{"compound": "H2MgHgO2F2", "space_group": "Pm", "method": "r2SCAN", "ΔH_f [eV atom⁻¹]": -1.86}
{"compound": "Ta2Mo3CrN6", "space_group": "C2/m", "method": "PBEsol", "ΔH_f [eV atom⁻¹]": -0.81}
{"compound": "BaCa2Au2", "space_group": "Cmc21", "method": "r2SCAN", "ΔH_f [eV atom⁻¹]": -0.67}
{"compound": "Ti8AgPdZn2", "space_group": "I4/mmm", "method": "r2SCAN+D3(BJ)", "ΔH_f [eV atom⁻¹]": -0.23}
{"compound": "SrAgCrTe3", "space_group": "P21/m", "method": "optB88-vdW", "remark": "doubtful: it includes the strain energy of another functional's geometry", "ΔH_f [eV atom⁻¹]": -0.67}
{"compound": "Ca2MgS3", "space_group": "P-3m1", "method": "PBEsol", "ΔH_f [eV atom⁻¹]": -1.96}
{"compound": "CoAu2CuSn4", "space_group": "P3m1", "method": "r2SCAN", "ΔH_f [eV atom⁻¹]": -0.04}
{"compound": "In3Ga2N2Sb3", "space_group": "C2", "method": "r2SCAN", "ΔH_f [eV atom⁻¹]": -0.08}
{"compound": "Pb10Mg2Te5Se6S", "space_group": "I4mm", "method": "N12", "remark": "doubtful: it includes the strain energy of another functional's geometry", "ΔH_f [eV atom⁻¹]": -0.41}
{"compound": "Y4Ni2SiGe3", "space_group": "Cm", "method": "WC", "remark": "doubtful: it includes the strain energy of another functional's geometry", "ΔH_f [eV atom⁻¹]": -0.89}
{"compound": "H4Hg2N2BrCl", "space_group": "Pmm2", "method": "SG4", "remark": "doubtful: it includes the strain energy of another functional's geometry", "ΔH_f [eV atom⁻¹]": -0.34}
{"compound": "CuClI", "space_group": "P-1", "method": "PBEsol", "ΔH_f [eV atom⁻¹]": -0.44}
{"compound": "LaCu2Au", "space_group": "Cmcm", "method": "PBEsol", "ΔH_f [eV atom⁻¹]": -0.28}
{"compound": "YRhAl4Ge2", "space_group": "R-3m", "method": "LDA", "remark": "doubtful: it includes the strain energy of another functional's geometry", "ΔH_f [eV atom⁻¹]": -0.62}
{"compound": "Cu3NiTe4", "space_group": "P-43m", "method": "PBEsol", "ΔH_f [eV atom⁻¹]": -0.02}
{"compound": "HfTaSi", "space_group": "I4/mmm", "method": "PBEsol", "ΔH_f [eV atom⁻¹]": -0.70}
{"compound": "HgTeSe2", "space_group": "C2/m", "system": "ultrathin sheet, 1 layer", "method": "TPSS", "remark": "doubtful: it includes the strain energy of another functional's geometry", "ΔH_f [eV atom⁻¹]": -0.04}
{"compound": "Zr3S2Te4", "space_group": "R3", "method": "rev-vdW-DF2", "ΔH_f [eV atom⁻¹]": -1.16}
{"compound": "YbPtGe", "space_group": "Pnma", "method": "PBEsol", "ΔH_f [eV atom⁻¹]": -1.03}
{"compound": "ZrPdAg", "space_group": "P63/mmc", "method": "LDA", "remark": "doubtful: it includes the strain energy of another functional's geometry", "ΔH_f [eV atom⁻¹]": -0.44}
{"compound": "Hf3Co2CuAu2", "space_group": "Ama2", "method": "HSE06", "remark": "doubtful: it includes the strain energy of another functional's geometry", "ΔH_f [eV atom⁻¹]": -0.28}
{"compound": "BeCdSn2P4", "space_group": "I-4", "method": "PBEsol+D3", "ΔH_f [eV atom⁻¹]": -0.17}
{"compound": "Cs3RbPd2Se4", "space_group": "Cm", "method": "SevenNet-l3i5+D3(BJ) (machine-learned potential)", "ΔH_f [eV atom⁻¹]": -0.91}
{"compound": "Zn2AlNO2", "space_group": "Cmc21", "method": "WC", "remark": "doubtful: it includes the strain energy of another functional's geometry", "ΔH_f [eV atom⁻¹]": -1.52}